Computed values

| Compound | Symmetry | Case | Method | Result |
|---|---|---|---|---|
| YMg$_{2}$Ge$_{2}$ | P4/mmm | - | r2SCAN | volume per atom 21 A^3/atom |
| Sc$_{2}$Au | Pnma | (102)-oriented surface | r2SCAN | surface energy per unit area 1.5 J/m2 |
| ScZrAu$_{2}$ | Pm | - | r2SCAN | rigidity modulus 32 GPa; elastic modulus (E) 89 GPa |
| Sc$_{2}$Au$_{3}$ | I4/mmm | - | r2SCAN | bulk modulus B$_{0}$ 123 GPa |